Calculations on slip by 1/2[11̄0] on the (111) plane in GaP (F4̄3m, cubic) (shuffle set, 2% biaxial tensile strain in the slip plane) with LDA on r²SCAN geometries (remark: not checked against measurements) yield an unstable SFE with out-of-plane relaxation only of 1474 mJ/m².
With HSE06 on r²SCAN geometries, we obtain for slip by 1/3[1̄21̄0] on the (101̄0) plane in GaN (P6₃mc, hexagonal) (for the 1.84 Å interplanar gap, with 10×10²⁰ conduction electrons per cubic centimetre) (remark: not checked against measurements) an unstable SFE with out-of-plane relaxation only of 2510 mJ/m².
Calculations on slip by [0001] on (10-10) in InP (P63mc) (between atomic planes 2.41 Å apart) with LDA on r²SCAN geometries (remark: not checked against measurements; the true top may lie between two points) yield an unstable SFE with out-of-plane relaxation only of 1390 mJ/m².
Calculations on slip by 1/3[21̄1̄0] on the (011̄1) plane in AuSn (P6₃/mmc, hexagonal) (slip between atomic layers separated by 1.30 Å) with RPBE on r²SCAN geometries (remark: not checked against measurements) yield an unstable SFE with out-of-plane relaxation only of 521 mJ/m².
With r2SCAN meta-GGA, we obtain for slip by 1/6[112̄] on the (111) plane in GaSb (F4̄3m, cubic) (glide set, biaxially compressed by 2% parallel to the slip plane) (remark: not checked against measurements) an unstable SFE with out-of-plane relaxation only of 1188 mJ/m², a fraction of the full slip at which the generalized stacking fault energy peaks, relaxed only along the normal of 0.5, a maximum restoring stress, relaxation along the plane normal only of 16.54 GPa and a γ-surface energy at the full slip vector, atoms relaxed only perpendicular to the slip plane of 45.6 mJ/m².
With PBEsol on r²SCAN geometries, we obtain for slip by 1/3[21̄1̄0] on the (0001) plane in SiC (P6₃mc, hexagonal) (4H, shuffle-set plane, p-type with a carrier concentration of 2×10²⁰ cm⁻³) (remark: not checked against measurements) an unstable SFE with out-of-plane relaxation only of 3861 mJ/m².
With r2SCAN meta-GGA, we obtain for slip by 1/6[112̄] on the (111) plane in Cu₃Au (Pm3̄m, cubic) (cut at d = 2.19 Å, in-plane biaxial strain ε_∥ = −2% (tension positive)) (remark: not checked against measurements) an unstable SFE with out-of-plane relaxation only of 177 mJ/m², a fraction of the full slip at which the generalized stacking fault energy peaks, relaxed only along the normal of 0.63, a maximum restoring stress, relaxation along the plane normal only of 2.88 GPa and a γ-surface energy at the full slip vector, atoms relaxed only perpendicular to the slip plane of 161 mJ/m².
With PBEsol on r²SCAN geometries, we obtain for slip by 1/6[11-2] on (111) in BN (F-43m) (in the glide set, with 2×10²⁰ free electrons per cm³) (remark: not checked against measurements) an unstable SFE with out-of-plane relaxation only of 3567 mJ/m² and a γ-surface energy at the full slip vector, atoms relaxed only perpendicular to the slip plane of 188 mJ/m².
With PBEsol on r²SCAN geometries, we obtain for slip by 1/2[11̄0] on the (111) plane in TiAl (P4/mmm, tetragonal) (3% out-of-plane compression, with work against the resulting constant stress counted in the energy) (remark: not checked against measurements) a γ_us (normal and lateral relaxation) of 540 mJ/m².
Calculations on slip by 1/6[112̄] on the (111) plane in AlSb (F4̄3m, cubic) (glide set, ε_zz = −3% with z normal to the slip plane, energies as enthalpies at the resulting constant σ_zz) with LDA on r²SCAN geometries (remark: not checked against measurements) yield an unstable SFE with out-of-plane relaxation only of 1234 mJ/m² and a γ-surface energy at the full slip vector, atoms relaxed only perpendicular to the slip plane of 35.0 mJ/m².
With r2SCAN meta-GGA, we obtain for [0001](112̄0) slip in ZrB₂ (P6/mmm, hexagonal) (slip between atomic layers separated by 1.58 Å) (remark: not checked against measurements) an unstable SFE with out-of-plane relaxation only of 3364 mJ/m², a fraction of the full slip at which the generalized stacking fault energy peaks, relaxed only along the normal of 0.39 and a maximum restoring stress, relaxation along the plane normal only of 45.77 GPa.
Calculations on slip by 1/6[112̄] on the (111) plane in C (Fd3̄m, cubic) (glide set, electron-doped to 10×10²⁰ e⁻/cm³) with HSE06 on r²SCAN geometries (remark: not checked against measurements) yield an unstable SFE with out-of-plane relaxation only of 5451 mJ/m² and a γ-surface energy at the full slip vector, atoms relaxed only perpendicular to the slip plane of 357 mJ/m².